DFT results

PBEsol predicts that the (110) surface of tetragonal Mg$_4$ScRh$_5$ [P4/mmm] (film 8.8 angstroms in thickness) has a density of states N(E) averaged over approximately E$_F$ ± 0.2 eV of 0.758 states/eV per atom.